Calculations on neutral Se on the S site (next to 3 Cd and 3 Pb) in Pb₂CdS₂Se [P3m1, No. 156] (24-atom supercell, elemental reference states) with r2SCAN meta-GGA (remark: doubtful: it includes the strain energy of another functional's geometry) yield a formation enthalpy of 0.01 eV.
With rev-vdW-DF2, we obtain for ZrWSe₂Te₂ [P3m1, No. 156] a unit-cell parameter a of 3.565 Å and a lattice parameter c of 13.64 Å.
Calculations on the pyrite-type platinum diantimonide (111) surface (film thickness 3.7 Å) with DFT (PBEsol) (remark: doubtful: the cells may differ in a second way, such as a distortion that only some of them made, so their differences needn't come from the stated change) yield a γ_surf of 0.70 J/m².
Calculations on a Sn substitutional on Nb in Ti₂NbN₃ [I4/mmm, No. 139] (sublattice concentration 1/5) with DFT-LDA (remark: doubtful: it includes the strain energy of another functional's geometry) yield a substitutional energy of 5.72 eV.
Calculations on NbW₃S₂Se₆ [P3m1, No. 156] with r2SCAN+D3(BJ) yield a mean density of states in a window of roughly ±0.4 eV centred on E_F of 0.217 states/eV per atom.
With LDA+U, we obtain for SrPbHfTiO₆ [Pmmm, No. 47] (remark: doubtful) a CBM effective mass of 0.74 m_e.
Calculations on MgSc [C2/m] with DFT-LDA yield a mean density of states in a window of roughly ±0.4 eV centred on E_F of 1.307 states/eV per atom.
Calculations on TiCrN₂ [P4/mmm, No. 123] with DFT (PBEsol) yield a mean density of states in a window of roughly ±0.2 eV centred on E_F of 0.410 states/eV per atom, an average v_F of 4.860 10⁵ m/s, a spin polarization near the Fermi level of 7.00 % and a largest atomic spin magnetic moment of 2.036 μB.